DFT results

According to hybrid DFT (HSE06), Cl substituting for O (next to 2 Bi and 1 In) in InBiO4 [P2/c] (1 in 16) (remark: doubtful: it includes the strain energy of another functional's geometry) has an energy of substitution of 1.9 eV.
According to DFT (LDA), ScVCr2O6 [No. 146] has a calculated energy separation between the highest filled and lowest empty states of 0.000 eV.
According to mBEEF, VNi3 [No. 194] has an E_f of -0.2 eV/atom.
At the PET-OMat-S (machine-learned potential) level, FePtNi6 [No. 187] shows an elastic stiffness c44 of 58.26 GPa, a ν_VRH of 0.318, an aggregate compressional wave velocity VP of 5.197 km s⁻¹, a transverse sound velocity vt of the polycrystalline aggregate of 2.683 km s⁻¹ and a θD from the mean sound velocity of 394.9 K.
At the DFT (LDA) level, a (110)-oriented RhNi4 surface [No. 87] (11.9 Å thick) (remark: doubtful: it includes the strain energy of another functional's geometry) shows a surface energy of 3.3 J m-2.
According to DFT-PBEsol, BaRhTeO6 [P312] has an E_f of -1.5 eV/atom.
According to DFT (r2SCAN), a (100)-oriented Rb2AsOF5 surface [No. 107] (8.9 Å thick) has a surface energy of 0.2 J m-2.
At the DFT (r2SCAN) level, ordered InZr0.5Ti0.5F5 [No. 8] (remark: doubtful: it includes the strain energy of another functional's geometry) shows a mixing energy relative to InTiF5 and InZrF5 in the Imm2 structure of -1.129 meV/atom.
According to DFT (r2SCAN), Ti7WO16 [No. 1] has a cell volume per atom of 10 Å^3/atom.
At the hybrid DFT (HSE06) level, Sn2SiTe2SeS [Cm] shows a cell volume per atom of 36 Å^3/atom.
According to DFT (LDA), Ti4Ru5Sn [No. 123] has a near-Fermi-level density of states (DOS, window half-width ≈ 0.2 eV) of 0.224 states/eV per atom.
At the HISS level, In2AlSb3 [No. 36] shows a calculated E_gap of 0.0 eV.
According to HISS+SOC, a (100)-oriented CaRhSiN surface [No. 129] (5.8 Å thick) has a near-Fermi-level density of states (DOS, window half-width ≈ 0.2 eV) of 0.228 states/eV per atom.
According to MS-PBEl, the (110) surface of RhSn4 [Ccce] (11.1 Å film) has a workfunction of 4.1 eV.
At the vdW-DF-cx level, Sc2C [No. 164] shows a near-Fermi-level density of states (DOS, window half-width ≈ 0.4 eV) of 0.843 states/eV per atom.
At the TASK level, the (100) surface of SrRu2Ge2 [I4/mmm] (4.3 Å film) shows a workfunction of 3.5 eV.